Simulation summary

r²SCAN+rVV10 gives a single Ta adatom at an A step (with a square microfacet) of Ti(0001) (remark: this method missed its lab check on metal adatoms; the adatom is metastable, as it's lower once it enters or rearranges the surface) an E$_{ads}$ at the step foot (vs. free atom, negative = bound) of -6.956 eV.

r²SCAN+rVV10 predicts that an isolated Nb adatom at the A step of stepped Ru(0001) (square microfacet) (remark: this method missed its lab check on metal adatoms; the slab's magnetism may be an artefact) has an E$_{ads}$ at the step foot (vs. free atom, negative = bound) of -7.755 eV.

r²SCAN+rVV10 predicts that a single Nb adatom at a B step (with a triangular microfacet) of Cu(111) (remark: this method missed its lab check on metal adatoms; the adatom is metastable, as it's lower once it enters or rearranges the surface; functionals disagree on its spin) has an E$_{ads}$ at the step foot (vs. free atom, negative = bound) of -4.515 eV.

r²SCAN+rVV10 predicts that an isolated W adatom at the A step of stepped Rh(111) (square microfacet) (remark: this method missed its lab check on metal adatoms; the adatom is metastable, as it's lower once it enters or rearranges the surface; the slab's magnetism may be an artefact) has an E$_{ads}$ at the step foot (vs. free atom, negative = bound) of -7.850 eV.

RPBE predicts that a single Pt atom adsorbed at the B step edge (triangular microfacet) of Al(111) (remark: the same calculation in r2SCAN+rVV10 missed its lab check on metal adatoms; the adatom is metastable, as it's lower once it enters or rearranges the surface) has an E$_{ads}$ at the step foot (vs. free atom, negative = bound) of -6.550 eV.

PBEsol gives a single Ta adatom at an A step (with a square microfacet) of Hf(0001) (remark: the same calculation in r2SCAN+rVV10 missed its lab check on metal adatoms; functionals disagree on its spin) an E$_{ads}$ at the step foot (vs. free atom, negative = bound) of -7.564 eV.

r²SCAN+rVV10 predicts that a single Ta adatom at an A step (with a square microfacet) of Pd(111) (remark: this method missed its lab check on metal adatoms; the adatom is metastable, as it's lower once it enters or rearranges the surface; the slab's magnetism may be an artefact) has an E$_{ads}$ at the step foot (vs. free atom, negative = bound) of -9.028 eV.

r²SCAN+rVV10 predicts that an isolated Pd adatom at the A step of stepped Re(0001) (square microfacet) (remark: this method missed its lab check on metal adatoms) has an E$_{ads}$ at the step foot (vs. free atom, negative = bound) of -5.481 eV.

r²SCAN+rVV10 gives an isolated Ru adatom at the A step of stepped Au(111) (square microfacet) (remark: this method missed its lab check on metal adatoms; the adatom is metastable, as it's lower once it enters or rearranges the surface) an E$_{ads}$ at the step foot (vs. free atom, negative = bound) of -4.269 eV.

PBEsol predicts that a single Rh atom adsorbed at the B step edge (triangular microfacet) of Pt(111) (remark: the same calculation in r2SCAN+rVV10 missed its lab check on metal adatoms; functionals disagree on its spin) has an E$_{ads}$ at the step foot (vs. free atom, negative = bound) of -5.656 eV.